Calculated properties

Crystal  Case  Functional  Remark  E(+3/+2) − EV in bixbyite In2O3 [eV]
an O vacancy with added 2 H near the interface of amorphous Al2O3 on bixbyite In2O3(001)  7.3 Å into the bixbyite In2O3 from interface 1  HISS  one site in one model; a metastable level in HSE06; the passivant doesn't stay bonded at the defect; the same calculation in HSE06 missed its lab check  2.48